1. Si-I, Zn_Si-H_i complex, charge 0, spin 1/2, about C1 symmetry, nucleus: Si with 4 Si at 2.36 to 2.37 Å, 6.01 Å from the atom with the most spin: PBEsol on HSE06 geometries (remark: probably depends on the cell's size; the isotropic part lacks core polarization) Fermi-contact hyperfine coupling a for silicon-29 -3.77 MHz, ²⁹Si dipolar hyperfine coupling T (A∥ = a_iso + 2T) -3.55 MHz
2. beta-Si3N4, point defect Sb_N, charge +1, spin 1/2, on the N site with 3 Si at a mean 1.74 Å, about Cs symmetry, nucleus: Si with 4 N at 1.68 to 1.96 Å, 2.61 Å from the atom with the most spin: PBEsol on HSE06 geometries (remark: this charge is never the stable one; the isotropic part lacks core polarization) Fermi-contact hyperfine coupling a for silicon-29 -17.9 MHz, ²⁹Si dipolar hyperfine coupling T (A∥ = a_iso + 2T) -11.5 MHz
3. 4H-SiC, Cl_C-H_i complex, 4H polytype, charge +1, spin 1/2, on the quasi-cubic site of C, about C1 symmetry, nucleus: Si with 4 C at 1.88 to 1.89 Å, 4.88 Å from the atom with the most spin: DFT-HSE06 (remark: the isotropic part lacks core polarization) Fermi-contact hyperfine coupling a for silicon-29 -33.3 MHz, ²⁹Si dipolar hyperfine coupling T (A∥ = a_iso + 2T) -1.19 MHz
4. α-quartz SiO2, V_O-V_O complex, charge +1, spin 1/2, about C1 symmetry, nucleus: Si with 4 O at 1.61 to 1.62 Å, 3.07 Å from the atom with the most spin: r2SCAN on HSE06 geometries (remark: this charge is never the stable one; the isotropic part lacks core polarization) Fermi-contact hyperfine coupling a for silicon-29 -24.1 MHz, ²⁹Si dipolar hyperfine coupling T (A∥ = a_iso + 2T) -1.80 MHz